{"compound": "rhombohedral SSeZn2", "space_group": "R3m, rhombohedral", "method": "PET-OMat-S (machine-learned potential)", "volume per atom [Å3/atom]": 22}
{"compound": "trigonal Ge2SbScTe5", "space_group": "P3m1, trigonal", "system": "(0001) in-plane biaxial strain of -2.4%", "method": "rev-vdW-DF2", "volume per atom [Å3/atom]": 28}
{"compound": "Pb4SSeTe2", "space_group": "Fmmm", "method": "LDA", "volume per atom [Å3/atom]": 29}
{"compound": "Li3MgV8O16", "space_group": "Cm", "method": "PBE+U", "volume per atom [Å3/atom]": 11}